Calculated properties

Formula  Symmetry  System  Theory  Remark  Result
zinc-blende BAs  -  F at the As position, -1 charge state, spin 1/2, F relaxed off-center  PBEsol (partly with r²SCAN force constants) + T-matrix  not checked against measurements; leaves out scattering by the defect's spin or reorientation  lowest phonon scattering resonance frequency (sharp or broad) from phase-shift analysis 3.1 THz
wurtzite AlN  P63mc  Ti on Al's site next to Zr on Al's site, charge -1, spin 1/2, about Cs symmetry, nucleus: Al with 4 N at 1.84 to 1.90 Å, 3.27 Å from the atom with the most spin, mean of 2 alike  PBEsol on HSE06 geometries  the ground state is unsure; the isotropic part lacks core polarization  a_iso(²⁷Al) 14.9 MHz; ²⁷Al anisotropic hyperfine constant b (A∥ = a + 2b) 0.92 MHz
*SiH4 → *SiH3 + *H on Mo(110) predosed with iodine to 6.2 atoms nm⁻²  -  slab area 1.12 × 10⁻¹⁴ cm² per cell  harmonic transition-state theory on r²SCAN+rVV10//rev-vdW-DF2  the same calculation in rev-vdW-DF2 missed its lab check on clean surfaces' barriers; an adsorbed state may be short-lived; the saddle is mainly another motion than the bond's breaking  log10 of the reverse reaction rate per site in s⁻¹ at unit coverages and 300 °C 0.9
p(2×2) buckled-dimer model of the bare Si0.5Ge0.5(100) surface  -  one impact of a neutral 50 eV Ar atom, perpendicular incidence, impact site 0.1 Å from the centre of the largest hollow among the top atoms, path missing Ge (2.9 Å below the top) by 0.51 Å and Ge (4.3 Å below the top) by 1.52 Å, slab temperature 0 K, depth origin at the host's highest atom, increasing downward  r²SCAN molecular dynamics  one trajectory, not a mean  projectile kinetic energy Ek at time 28.8 fs 11.88 eV; projectile kinetic energy Ek at time 53.6 fs 10.30 eV; projectile kinetic energy Ek at time 85.5 fs 8.02 eV; projectile kinetic energy Ek at time 115.4 fs 9.25 eV; projectile kinetic energy Ek at time 144.4 fs 9.38 eV
amorphous In-Ga-Zn oxide (In:Ga:Zn = 3:2:1)  -  O atom (bonded to 2 In, 1 Ga and 1 Zn; 2.15 Å from the defect) at an O vacancy (charge 0; the missing O was bonded to 1 In, 1 Ga and 1 Zn; nearest metals Zn at 2.1 Å, In at 2.3 Å, Ga at 2.5 Å, Ga at 2.6 Å and Zn at 3.2 Å)  r²SCAN  not checked against measurements; a learned potential made the glass; with the core hole its sign may differ  initial-state O 1s core-level shift (CLS) from the mean O binding energy in the defect-free film 0.34 eV; initial-state O 1s core-level shift (CLS) from the same atom's binding energy in the pristine structure 0.45 eV
a-InGaZnO (In:Ga:Zn = 1:3:6)  -  H on metal at an O vacancy holding two H (charge +2)  r²SCAN  such values missed their lab check, which had only other elements; a learned potential made the glass; some sites aren't minima in HSE06; some sites include a lasting rearrangement of the glass  ²H nuclear quadrupole coupling constant C_Q (mean absolute value, 8 sites) 0.062 MHz; unsigned quadrupolar coupling C_Q of the ²H nucleus, lowest value among 8 sites 0.033 MHz; max. absolute ²H QCC (C_Q, 8 sites) 0.079 MHz; ²H C_Q magnitude std. dev. (1σ, 8 sites) 0.017 MHz
bimolecular gas-phase exchange reaction Si(CH3)4 + SiH3N(CH3)2 → Si(CH3)3(N(CH3)2) + SiH3CH3  -  -  transition-state theory with Eckart tunneling on PW6B95-D3(BJ)//ωB97X-D3(BJ)  not checked against measurements  log10 of the high-pressure-limit rate constant (cm³ molecule⁻¹ s⁻¹) at 100 °C -45.8; log10 of the high-pressure-limit rate constant (cm³ molecule⁻¹ s⁻¹) at 200 °C -39.6; log10 of the high-pressure-limit rate constant (cm³ molecule⁻¹ s⁻¹) at 300 °C -35.5; log10 of the high-pressure-limit rate constant (cm³ molecule⁻¹ s⁻¹) at 400 °C -32.7
rutile-structured SnO2(110) after surface fluorination to 9.3 F/nm²  -  reaction SnH3* + F* + H2(g) → SnH4* + HF(g) at a top Sn atom (originally bonded to 5 O and 1 F), periodic surface cell, 1.29 nm² in area  HSE06-D3(BJ)//r²SCAN+rVV10  not checked against measurements; a state may be metastable; sensitive to the slab's thickness; the last uptake includes an O atom's return to its site  ΔE_rxn for the ligand-uptake step 0.95 eV
a shorted capacitor of wurtzite Zn0.67Mg0.33O (0001) between N-ended MoN(0001) electrodes  -  8 cation planes thick, ordered alloy with zigzag chains of the rarer cation, NiAs-type MoN strained to fit the film, abrupt single-domain model  PBEsol with a finer k-mesh on r²SCAN+rVV10 geometries  the same calculation in r2SCAN+rVV10 missed its lab check; an electrode reconstructed; carriers spilled into the film in r2SCAN+rVV10, so barriers and fields reflect a pinned band edge, not the interface; includes any change in the interface's bonding  n-type SBH difference between polarization states (away from minus toward the electrode) 0.56 eV
lone Mn atom on free-standing graphene with a triangular tetravacancy (central C and its three neighbours missing) singly H-terminated at its 6 rim sites  -  -  rev-vdW-DF2 on r²SCAN+rVV10 geometries  the same calculation in r2SCAN+rVV10 missed its lab check  transition-state energy for penetration relative to the free atom -0.51 eV; relative energy of the pass-through transition state (zero: adatom on pristine sheet) -0.31 eV
wurtzite GaN  #186  In at the Ga position adjacent to the Ga vacancy, charge -1, spin 1, about Cs symmetry, nucleus: Ga with 4 N at 1.92 to 1.96 Å, 1.92 Å from the atom with the most spin, mean of 2 alike  DD-PBE0 on HSE06 geometries  the isotropic part lacks core polarization  gallium-69 contact hyperfine constant -48.6 MHz; ⁶⁹Ga anisotropic hyperfine parameter b (A∥ = a + 2b) 0.39 MHz
Mo2N  I41/amd  free-standing 0.93 nm diameter [100] nanowire, 24 atoms per repeat, as Mo16N8  r²SCAN  -  g(EF), electronic density of states per atom at the Fermi level 0.539 states/(eV atom)
bare Co(0001) surface  -  C atom (in CH3; bonded to 3 H, and to 3 Co of the surface) of the adsorbed product of the step AlMe3 → AlMe2* + Me*, adsorbed at a surface density of 1.19 × 10¹⁴ per cm²  RPBE ΔSCF on r²SCAN+rVV10 geometries  its lab check passed, but had no case like this; the product may have lower forms  C 1s BE (vs. EF, one-point calibration to experiment) 283.86 eV
3C-GaP  -  Cu at the Ga position, charge 0, spin 1, about C3v symmetry, nucleus: P with 1 Cu at 2.27 Å and 3 Ga at 2.34 Å, 2.27 Å from the atom with the most spin  PBEsol on HSE06 geometries  sensitive to the k-mesh; rough, as it's sensitive to the k-mesh; the isotropic part lacks core polarization; in a test radical the isotropic part was over 25% off the all-electron value  ³¹P Fermi contact hyperfine constant -2.00 MHz; ³¹P dipolar HFC A_dip (A∥ = A_iso + 2A_dip) -4.57 MHz
luzonite Ga0.75Al0.25As  #215  O at the As position, ordered alloy, under the most favorable growth conditions for the defect, Δμ_O = -5.28 eV and Δμ_As = -0.9 eV relative to the elemental phases  r²SCAN with HSE06 band edges  an unsure finite-size correction; not checked against measurements  formation energy (charge -3, Fermi level at VBM) 8.85 eV
Si-O bond breaking by HF2⁻(aq) in SiO2 modeled as a SiF3-OSi(OH)3 cluster  -  with 2 extra explicit water molecules and 1 M etchant, via an associative route  r²SCAN-D4/SMD//B3LYP-D4  this method missed its lab check; in ωB97M-V/SMD it lies below a neighboring minimum, so is no barrier from that side  Gibbs free energy of TS3 (H transfer) relative to the separated reactants at 25 °C -47.3 kJ/mol
Si-I  -  substitutional Al adjacent to substitutional Te, charge 0, spin 1/2, about C3v symmetry, nucleus: Al with 3 Si at 2.40 Å and 1 Te at 2.69 Å, part of the defect, 4.27 Å from the atom with the most spin  HSE06  the cell is far too small for this state  ²⁷Al quadrupolar coupling constant 20.0 MHz; η 0.00; atomic spin population (Voronoi partitioning) 0.015 electrons; net s-electron spin within the atom's projector augmented-wave sphere 0.001 electrons; site-projected net spin of p character (PAW sphere) 0.003 electrons
gaseous BMe2(CH2SiMe3)⁺  -  doublet, cation of: dimethyl(trimethylsilylmethyl)borane  ωB97X-D3(BJ)  -  distance from the B centre to the nearest ligand C atom 1.548 Å; longest B–C distance from the central atom to a ligand 1.594 Å; smallest angle between two B–C bonds at the same B atom 106 degrees; largest ∠C–B–C 129 degrees
initially bare TiN(100), then modified (added F: 1.4 per nm²)  -  recoil ejection of TiF from the surface, kick along the outward normal to the group TiF as a whole, which has 5 Ti-N bonds to the surface and whose Ti lies 1.83 Å below the highest atom, 0.71 nm² cell at 0 K, one trajectory after a recoil of 8.762 eV  r²SCAN molecular dynamics  -  normal component of the TiF kinetic energy after 10.25 fs 8.03 eV; normal component of the TiF kinetic energy after 22 fs 6.09 eV; normal component of the TiF kinetic energy after 35.47 fs 3.82 eV; normal component of the TiF kinetic energy after 51.57 fs 2.22 eV; normal component of the TiF kinetic energy after 74.03 fs 1.31 eV; normal component of the TiF kinetic energy after 104.9 fs 0.63 eV
α-quartz SiO2  P3221  C on Si's site next to Ge on Si's site, net spin 0 μB at charge 0 and 1 μB at charge -1  DD-r²SCAN  one charge is never the lowest (negative U)  trap level Et − Ev (1-/0) 8.66 eV; trap depth Ec − Et (1-/0) 1.93 eV
Ti diffusion along the (11-23)[1-100] symmetric tilt grain boundary in hcp Ru  -  -  r²SCAN  this method missed its lab check  energy of the segregated solute minus that at its most stable site in bulk Ru -0.82 eV
single Ti adatom at a densely packed step edge of Ag(100)  -  -  transition-state theory on PBEsol with r²SCAN+rVV10's prefactor  the same calculation in r2SCAN+rVV10 missed its lab check on barriers; the adatom is metastable, as it's lower once it enters or rearranges the surface; the prefactor is assumed, and may be tenfold off  exchange rate per path for step descent at 25 °C 5.5e+07 s⁻¹; exchange rate per path for step descent at 100 °C 5.3e+08 s⁻¹; exchange rate per path for step descent at 250 °C 7e+09 s⁻¹; exchange rate per path for step descent at 400 °C 2.9e+10 s⁻¹
hydroxyl-terminated bixbyite Y2O3(111) with 3.1 bridging OH groups per square nanometer  -  surface Y atom (bonded to 6 O, and to Cl of the adsorbate; 1.5 Å below the adsorbate-free surface's top heavy atom; one of 4 alike) beside reacted HfCl4 (split into Cl3Hf (on O and Y) and Cl (on Y)), adsorbed at a surface density of 0.52 × 10¹⁴ per cm²  r²SCAN ΔSCF on r²SCAN+rVV10 geometries  its lab check passed, but had no case like this; its calibration, in a metal, may not carry over; other products may be lower; less sure for a transition metal in a compound  BE(Y 3d5/2) relative to E_vac of the surface prior to adsorption (single-line experimental calibration) 160.36 eV
MoO2Cl2 on the unhydrogenated diamond(100) (2×1) surface with symmetric C–C dimers  -  0.99 intact molecules per nm²  r²SCAN+rVV10  partly dissociated, with a bond stretched by over 18%  E_def(surface) 1.75 eV; adsorbate distortion energy 5.78 eV; adsorbate-surface interaction energy E_int at the adsorbed geometry -10.46 eV; nonlocal vdW term of the adsorption energy -0.58 eV; ZPE change on adsorption 0.06 eV; harmonic wavenumber of the highest-frequency adsorbate mode 1080 cm-1
the reaction cyclo[CH(SiH3)CHCHCHCH]* → (Cp)* + SiH3* on Si-terminated ZrSi2(021) (axes c < a < b)  -  -  harmonic transition-state theory on RPBE//rev-vdW-DF2  -  log10 k_fwd (s⁻¹) at 200 °C 4.2; log10 k_fwd (s⁻¹) at 300 °C 5.6; log10 k_fwd (s⁻¹) at 400 °C 6.7; log10 of the reverse reaction rate per site in s⁻¹ at unit coverages and 300 °C -1.3; log10 of the reactive sticking coefficient at 300 °C -12.7
the gas-phase protolysis Pt(CH3)2Cp(OH) + H2O → Pt(CH3)Cp(OH)2 + CH4  -  -  r²SCAN-D4//ωB97X-D3(BJ)  the same calculation in ωB97M-V missed its lab check on transition metals' reaction enthalpies  ΔrH(298 K) 17.2 kJ/mol
the gas-phase dissociation ScCl2(NiPr2) → ScCl2 + NiPr2  -  -  r²SCAN-D4//ωB97X-D3(BJ)  not checked against measurements  bond strength (BDE, 0 K) 3.92 eV
amorphous In-Ga oxide (In:Ga = 2:1)  -  Ga atom (with a share of the trapped electrons; neighbours O at 1.89, 1.91, 2.08 and 2.08 Å; nearest metal In at 2.66 Å; 1.85 Å from the defect) at an O vacancy (charge 0; the missing O was bonded to 1 In and 2 Ga; nearest metals In at 1.8 Å, Ga at 1.8 Å, Ga at 2.7 Å, Ga at 3.0 Å and In at 3.6 Å)  LAK on r²SCAN geometries  such values missed their lab check; a learned potential made the glass; the structure isn't a minimum in HSE06; it may ionize in a larger cell  ⁷¹Ga quadrupole coupling C_Q (eQV_zz/h) 30.7 MHz; quadrupole asymmetry parameter η 0.48
bare monoclinic HfO2(001)  -  Si atom (in C6H15O3Si; bonded to 3 O, and to O of the surface) of reacted Si(OEt)4 (split into C6H15O3Si (on Hf and O) and C2H5O (on Hf)), coverage 0.95 per nm²  r²SCAN ΔSCF on r²SCAN+rVV10 geometries  its lab check passed, but had no case like this; the surface is metastable, as it has a lower form; other products may be lower  BE(Si 2p3/2) relative to E_vac of the surface prior to adsorption (single-line experimental calibration) 108.86 eV
gaseous Mg(SiMe3)2  -  name: bis(trimethylsilyl)magnesium  binary-encounter-Bethe (BEB) theory on G0W0 levels//ωB97X-D3(BJ)  not checked against measurements  electron ionization (EI) cross-section peak energy 62 eV
Ge-Ge bond-breaking attack of OH⁻(aq) on the Ge(GeH3)(OH)2-GeH3 cluster model of germanium  -  with 4 extra explicit water molecules and 1 M etchant, via an associative route  PBE0-D3(BJ)/SMD//B3LYP-D4  this method missed its lab check; ωB97M-V's barriers for Ge and SiGe are far above those from measured etch rates  Gibbs free energy barrier at 25 °C (largest rise from the reactants or any preceding minimum) 67.0 kJ/mol; log10 of the Eyring rate constant per bond (s⁻¹) at 25 °C and 1 M etchant 1.1
amorphous In-Zn oxide (In:Zn = 5:1)  -  O atom (bonded to 4 In; 3.92 Å from the defect) at an O vacancy holding two H (charge +2; as one H on metal and a hydroxyl; the missing O was bonded to 2 In and 1 Zn; nearest metals Zn at 1.9 Å, In at 2.3 Å, In at 2.5 Å, Zn at 2.7 Å and In at 3.4 Å)  LAK on r²SCAN geometries  such values missed their lab check; a learned potential made the glass  ¹⁷O quadrupole coupling C_Q (eQV_zz/h) -1.75 MHz